Computed values

crystal & symmetry & system & functional & theoretical E$_{gap}$ [eV] \\
\hline
titanium tantalum silicide Ti$_2$Ta$_3$Si$_4$ & P2$_1$/c, #14 & lattice parameters set to Hf$_2$Ta$_3$Si$_4$ values & HSE & 0.0 \\
Pb$_6$S$_5$Se & C2/m, #12 & -1.6% uniaxial deformation along [100] & M06-SX & 0.7 \\
C3H6MoN2O6 & P21/m & - & HSE & 4.1 \\
CdI2-type FeBr2 & P-3m1 & spins 120° spiral & rVV10 & 0.0 \\
BaAu$_2$SiS$_3$Se & P1, #1 & ordered, space group P1, 40% unlike pairs & PBE0 & 2.4 \\
NaCl-type UBi & - & - & HSE & 0.0 \\
yttrium nickel zinc germanide Y$_2$Ni$_3$ZnGe$_4$ & P$\bar{4}$m2, #115 & under 4 GPa pressure & N12 & 0.0 \\
Ba$_5$Ga intermetallic & P4/mmm, #123 & - & HSE & 0.0 \\